Computed values

| Crystal | Symmetry | Case | Method | Result |
|---|---|---|---|---|
| LiPr2(CN2)2F3 | C2/c | - | r²SCAN | elastic modulus c46 4.1 GPa |
| ZrCo2RuB | P4/mmm | - | r²SCAN | nearest-neighbour Co–B distance 1.95 Å; nearest-neighbour Ru–B distance 2.03 Å; nearest-neighbour Zr–Ru distance 2.76 Å |
| La2CrO6 | C2/c, No. 15 | - | r²SCAN | m_h* (∥ b) 2.6 m₀; hole effective mass at 3° from the c axis 3.7 m₀; hole effective mass at 3° from the a* axis 15 m₀ |
| CrMn2Ru5 | Cm, No. 8 | 99Ru Mössbauer effect | r²SCAN | mean isomer shift δ with respect to metallic ruthenium 0.03 mm/s |
| Au6InAl | C2/m | - | r²SCAN | ρλ along the worst axis 12.4 ×10⁻¹⁶ Ω m² |
| γ-Zn3(PO4)2 | P21/c | - | r²SCAN | zinc 3d occupation number per atom 9.9; band center ε_3d − E_VBM of occupied Zn states -4.02 eV; phosphorus 3p occupation number per atom 1.0; band center ε_3p − E_VBM of occupied P states -5.24 eV; oxygen 2p occupation number per atom 5.2; band center ε_2p − E_VBM of occupied O states -3.10 eV |
| Lu2CoB6 | Pbam, No. 55 | - | r²SCAN | imaginary dielectric function ε_2 (interband only) at 3 eV 12; imaginary dielectric function ε_2 (interband only) at 5 eV 7.7 |
| SrAu6Sn2 | P4/mmm, No. 123 | - | r²SCAN | G 16.0 GPa; Young modulus 45.2 GPa; Poisson's ratio 0.41; mass per unit volume 12.6 g/cm^3; incompressibility K 83.5 GPa; universal anisotropy index A^U 2.3 |
| La2PtZn3Ga4 | P-4m2 | - | r²SCAN | atomic volume 19.5 Å3/atom |
| Mg3Ni2Ge3 | Cmcm, No. 63 | - | r²SCAN | Ni 3d projected DOS at the Fermi level (states/eV per Ni atom) 0.41; Ge 4s projected DOS at the Fermi level (states/eV per Ge atom) 0.037; Ge 4p projected DOS at the Fermi level (states/eV per Ge atom) 0.43 |
| CoCrN2 | I-42d | - | r²SCAN | local magnetic moment on Co 2.12 Bohr magnetons; local magnetic moment on Cr -1.44 Bohr magnetons; local magnetic moment on N 0.22 Bohr magnetons |
| CaSn2Bi | P4/mmm, No. 123 | - | r²SCAN+rVV10 | average net Bader charge per Ca atom 1.35 e; average net Bader charge per Sn atom -0.35 e; average net Bader charge per Bi atom -0.64 e |